| Formula | Case | Theory | Remark | Result |
|---|---|---|---|---|
| amorphous phase of In-Ga-Zn-O with 4:2:3 cation stoichiometry | O atom (bonded to 1 In and 3 Zn; 3.19 Å from the defect) at an O vacancy holding two H (charge +2; as one H on metal and a hydroxyl; the missing O was bonded to 2 In and 2 Ga; nearest metals Ga at 1.8 Å, Ga at 2.2 Å, In at 2.4 Å, In at 2.5 Å and Zn at 3.5 Å) | DFT-r2SCAN | such values missed their lab check; a learned potential made the glass | ¹⁷O NMR quadrupolar coupling parameter C_Q -2.06 MHz; quadrupolar asymmetry 0.85 |
| amorphous InGaZnO4 with a low mass density of 5.24 g cm⁻³ | O atom (bonded to 2 Ga and 1 Zn at 1.81 to 1.97 Å), pristine structure from quench run 3 | LAK on r2SCAN geometries | such values missed their lab check; a learned potential made the glass | ¹⁷O NMR quadrupolar coupling parameter C_Q 4.79 MHz |
| amorphous In-Ga-O with In:Ga = 3:1 | O atom (bonded to 4 In at 2.22 to 2.31 Å), pristine structure from quench run 1 | r2SCAN with semicore states | such values missed their lab check; a learned potential made the glass | ¹⁷O NMR quadrupolar coupling parameter C_Q 1.39 MHz |
| amorphous phase of In-Ga-Zn-O with 3:2:1 cation stoichiometry | O atom (bonded to 3 In and 1 Zn; 3.30 Å from the defect) at an O vacancy (charge 0; the missing O was bonded to 2 In and 2 Ga; nearest metals In at 1.9 Å, Ga at 2.2 Å, In at 2.3 Å, Ga at 2.4 Å and In at 2.9 Å) | HSE06 on r2SCAN geometries | such values missed their lab check; a learned potential made the glass | ¹⁷O NMR quadrupolar coupling parameter C_Q -2.72 MHz |
| amorphous In-Ga-Zn oxide (In:Ga:Zn = 2:1:2) | O atom (bonded to 2 In, 1 Ga and 1 Zn at 2.03 to 2.18 Å), defect-free, quenched sample 1 | r2SCAN with semicore states | such values missed their lab check; a learned potential made the glass | ¹⁷O NMR quadrupolar coupling parameter C_Q -2.92 MHz |
| amorphous In-Ga-O with In:Ga = 1:2 | O atom (bonded to 2 In and 1 Ga at 1.80 to 2.15 Å), pristine structure from quench run 1 | DFT-r2SCAN | such values missed their lab check; a learned potential made the glass | ¹⁷O NMR quadrupolar coupling parameter C_Q 4.61 MHz; quadrupolar asymmetry 0.82 |
| amorphous phase of In-Ga-Zn-O with 2:1:1 cation stoichiometry | O atom (bonded to 1 Ga and 2 Zn; to 1 Ga and 3 Zn without the defect; 3.53 Å from the defect) at interstitial H (charge -1; as a hydroxyl; nearest metals Ga at 2.3 Å, Ga at 2.4 Å, Zn at 2.6 Å, Zn at 2.6 Å and Zn at 2.6 Å) | HSE06 on r2SCAN geometries | such values missed their lab check; a learned potential made the glass; it may ionize in a larger cell; metals trap two of the electrons, and in HSE06 such forms are almost never as stable as charge +1 | ¹⁷O NMR quadrupolar coupling parameter C_Q 4.72 MHz |
| amorphous In-Ga-O with In:Ga = 1:1 | O atom (bonded to 2 In and 2 Ga at 1.90 to 2.39 Å), pristine structure from quench run 2 | r2SCAN with semicore states | such values missed their lab check; a learned potential made the glass | ¹⁷O NMR quadrupolar coupling parameter C_Q 3.46 MHz |
| amorphous In-Ga-Zn oxide (In:Ga:Zn = 1:1:4) | O atom (bonded to 1 In, 1 Ga and 1 Zn at 1.82 to 2.21 Å), defect-free, quenched sample 2 | HSE06 on r2SCAN geometries | such values missed their lab check; a learned potential made the glass | ¹⁷O NMR quadrupolar coupling parameter C_Q 5.49 MHz |
| amorphous In2O3 | O atom (bonded to 3 In; 3.16 Å from the defect) at an O vacancy (charge 0; the missing O was bonded to 3 In; nearest metals In at 1.8 Å, In at 1.8 Å, In at 2.5 Å, In at 3.4 Å and In at 3.7 Å) | HSE06 on r2SCAN geometries | such values missed their lab check; a learned potential made the glass | ¹⁷O NMR quadrupolar coupling parameter C_Q 6.06 MHz |
| amorphous Ga-Zn oxide (Ga:Zn = 2:1) | O atom (bonded to 2 Ga and 1 Zn at 1.80 to 2.02 Å), defect-free, quenched sample 1 | LAK on r2SCAN geometries | such values missed their lab check; a learned potential made the glass | ¹⁷O NMR quadrupolar coupling parameter C_Q 4.65 MHz |
| amorphous In-Zn-O with In:Zn = 1:3 | O atom (bonded to 1 In and 3 Zn; 3.44 Å from the defect) at an O vacancy holding two H (charge 0; as two H on metals; the missing O was bonded to 1 In and 3 Zn; nearest metals Zn at 2.1 Å, Zn at 2.1 Å, Zn at 2.3 Å, In at 2.3 Å and Zn at 3.2 Å) | LAK on r2SCAN geometries | such values missed their lab check; a learned potential made the glass | ¹⁷O NMR quadrupolar coupling parameter C_Q 3.42 MHz |
| Ga2O3 with an amorphous structure | O atom (bonded to 4 Ga; 3.82 Å from the defect) at interstitial H (charge -1; as a hydroxyl; nearest metals Ga at 2.3 Å, Ga at 2.5 Å, Ga at 2.6 Å, Ga at 2.9 Å and Ga at 3.2 Å) | DFT-r2SCAN | such values missed their lab check; a learned potential made the glass; metals trap two of the electrons, and in HSE06 such forms are almost never as stable as charge +1; includes a lasting rearrangement of the glass | ¹⁷O NMR quadrupolar coupling parameter C_Q 2.70 MHz; quadrupolar asymmetry 0.36 |
| amorphous In-Zn oxide (In:Zn = 1:1) | O atom (bonded to 3 In at 2.04 to 2.12 Å), defect-free, quenched sample 1 | r2SCAN with semicore states | such values missed their lab check; a learned potential made the glass | ¹⁷O NMR quadrupolar coupling parameter C_Q 4.17 MHz |
| amorphous phase of In-Ga-Zn-O with 3:1:2 cation stoichiometry | O atom (bonded to 3 In and 1 Zn; 3.06 Å from the defect) at an O vacancy holding one H (charge -1; as H on metal; the missing O was bonded to 2 In and 1 Ga; nearest metals In at 2.0 Å, In at 2.3 Å, Ga at 2.4 Å, Ga at 3.0 Å and Zn at 3.5 Å) | HSE06 on r2SCAN geometries | such values missed their lab check; a learned potential made the glass; metals trap two of the electrons, and in HSE06 such forms are almost never as stable as charge +1 | ¹⁷O NMR quadrupolar coupling parameter C_Q -2.65 MHz |
| amorphous phase of In-Ga-Zn-O with 1:3:6 cation stoichiometry | O atom (bonded to 4 Zn; 2.86 Å from the defect) at an O vacancy holding one H (charge +1; as H on metal; the missing O was bonded to 2 Ga and 2 Zn; nearest metals Ga at 1.8 Å, Ga at 2.3 Å, Zn at 2.3 Å, Zn at 2.5 Å and Zn at 3.2 Å) | LAK on r2SCAN geometries | such values missed their lab check; a learned potential made the glass | ¹⁷O NMR quadrupolar coupling parameter C_Q 2.65 MHz |
| amorphous phase of In-Ga-Zn-O with 1:3:2 cation stoichiometry | O atom (bonded to 2 In, 1 Ga and 1 Zn; 3.94 Å from the defect) at interstitial H (charge +1; as a hydroxyl; nearest metals Zn at 2.4 Å, In at 2.5 Å, In at 2.8 Å, Ga at 2.9 Å and Zn at 2.9 Å) | LAK on r2SCAN geometries | such values missed their lab check; a learned potential made the glass | ¹⁷O NMR quadrupolar coupling parameter C_Q -3.05 MHz |
| amorphous Ga-Zn-O with Ga:Zn = 1:1 | O atom (bonded to 4 Zn; 2.98 Å from the defect) at an O vacancy (charge +2; the missing O was bonded to 2 Ga and 1 Zn; nearest metals Ga at 1.9 Å, Ga at 2.0 Å, Zn at 2.2 Å, Zn at 3.1 Å and Ga at 3.2 Å) | DFT-r2SCAN | such values missed their lab check; a learned potential made the glass | ¹⁷O NMR quadrupolar coupling parameter C_Q -2.33 MHz; quadrupolar asymmetry 0.42 |
| amorphous In-Ga-Zn oxide (In:Ga:Zn = 10:1:1) | O atom (bonded to 4 In; to 3 In without the defect; 3.62 Å from the defect) at interstitial H (charge -1; as a hydroxyl; nearest metals In at 2.6 Å, Ga at 2.6 Å, Ga at 2.8 Å, In at 2.8 Å and In at 3.1 Å) | DFT-r2SCAN | such values missed their lab check; a learned potential made the glass; it may ionize in a larger cell; metals trap two of the electrons, and in HSE06 such forms are almost never as stable as charge +1; includes a lasting rearrangement of the glass | ¹⁷O NMR quadrupolar coupling parameter C_Q -3.37 MHz; quadrupolar asymmetry 0.71 |
| amorphous phase of In-Ga-Zn-O with 2:3:1 cation stoichiometry | O atom (bonded to 3 Ga; 2.50 Å from the defect) at an O vacancy (charge +2; the missing O was bonded to 1 In and 2 Ga; nearest metals Ga at 2.2 Å, In at 2.3 Å, Ga at 2.4 Å, Ga at 3.4 Å and Zn at 3.5 Å) | LAK on r2SCAN geometries | such values missed their lab check; a learned potential made the glass | ¹⁷O NMR quadrupolar coupling parameter C_Q 5.68 MHz |
| amorphous Ga-Zn-O with Ga:Zn = 1:2 | O atom (bonded to 1 Ga and 2 Zn at 1.85 to 1.94 Å), pristine structure from quench run 1 | LAK on r2SCAN geometries | such values missed their lab check; a learned potential made the glass | ¹⁷O NMR quadrupolar coupling parameter C_Q 4.65 MHz |